DFT results

At the r2SCAN meta-GGA level, Mg2Ni5Si4 (Fmmm) shows an intraband plasma frequency of 4.25 eV, a square root of the mean-square Fermi velocity of 5.04 ×10⁵ m/s, an interconnect figure of merit ρλ of 15.3 ×10⁻¹⁶ Ω m², a lowest plasma frequency ωp of 2.80 eV, a Drude plasma energy (maximum over directions) of 5.77 eV and a best-axis ρλ of 9.44 ×10⁻¹⁶ Ω m².

According to r2SCAN meta-GGA, Co8 Hf3 Ni1 (No. 160) has a DOS at the Fermi level of 0.80 per eV per atom.

According to r2SCAN meta-GGA, Al4 Ba1 Ca1 O8 (No. 162) has a splitting of the top two valence bands of 0.00 eV.

At the r²SCAN+rVV10 level, Bi2 Rb2 S6 U1 (No. 12) shows an enthalpy of formation of -1.17 eV per atom.

At the r²SCAN+rVV10 level, Ba2 Bi4 In1 (No. 139) shows a dNN(Ba–In) of 3.44 Å and a nearest-neighbour Bi–Bi distance of 3.44 Å.

At the r²SCAN+rVV10 level, BaIn6Bi2 (P4/mmm) shows a ħω_p (intraband, unscreened) of 4.91 eV, a ħω of the lowest plasmon of 10.63 eV, a Q_LSP (−ε′/ε″) at 633 nm of 0.81, a solar absorptance αs (opaque) of 26 %, a visible light transmittance of a 10 nm film of 15 % and a width of the hyperbolic region of 0.00 eV.

According to r2SCAN meta-GGA, As1 Ca1 Ir1 (No. 63) has a density of states at the Fermi level with spin-orbit coupling of 0.32 per eV per atom.

According to r2SCAN meta-GGA, O6 Rh1 Sr3 (No. 148) has a n(Rh 4d) per atom summed over filled states of 6.4, a centre of gravity of the occupied Rh 4d states with respect to the top of the valence band of -4.62 eV, a n(O 2p) per atom summed over filled states of 5.0 and a centre of gravity of the occupied O 2p states with respect to the top of the valence band of -1.70 eV.

According to HSE06 hybrid DFT, orthorhombic BaF2 (Pnma) has a theoretical band gap of 9.12 eV. In the lab, BaF2 (cubic fluorite, Fm-3m) shows a band gap of 11.0 eV.

According to r²SCAN+rVV10 shifted to the HSE06 gap, Ag1 Br5 K2 Zn1 (No. 36) has a refractive index in the long-wavelength limit of 1.82, a high-frequency dielectric constant of 3.32, a n(589 nm) of 1.86, a birefringence Δn at long wavelengths of 0.015, a birefringence at a wavelength of 589 nm of 0.016 and a Vd of 30.

According to r2SCAN meta-GGA, Al1 Au3 La2 (No. 25) has a CIE L* of 78, a CIELAB red-green coordinate a* of 1, a CIE 1976 b* coordinate of 9 and a CIE 1976 a,b chroma of 10.

According to r2SCAN meta-GGA, Ca1 Ga2 Ir2 Mg1 (No. 164) has a CIE L* of 80, a CIELAB red-green coordinate a* of 1, a CIE 1976 b* coordinate of 4 and a CIE 1976 a,b chroma of 4.

According to r2SCAN meta-GGA, N1 Ti1 Zr1 (No. 59) has a CIE L* of 79, a CIELAB red-green coordinate a* of 1, a CIE 1976 b* coordinate of 2 and a CIE 1976 a,b chroma of 3.

According to r2SCAN meta-GGA, As1 F3 Ga1 H2 O4 Rb1 (No. 15) has a volume per atom of 13.4 Å³ per atom.

According to r2SCAN meta-GGA, Al2 Ba1 Cu2 Ga1 (No. 63) has a σ_abs/V for a small spherical nanoparticle in water at λ = 400–700 nm of 12 μm²/μm³ and a σ_abs/V for a small spherical nanoparticle in water at λ = 700–1350 nm of 3.5 μm²/μm³.

According to r²SCAN+rVV10, C4H14N3O12S2Tb (No. 2) has a n(C 2p) per atom summed over filled states of 3.4, a centre of gravity of the occupied C 2p states with respect to the top of the valence band of -4.72 eV, a n(O 2p) per atom summed over filled states of 4.6, a centre of gravity of the occupied O 2p states with respect to the top of the valence band of -3.50 eV, a n(S 3p) per atom summed over filled states of 2.7 and a centre of gravity of the occupied S 3p states with respect to the top of the valence band of -4.21 eV.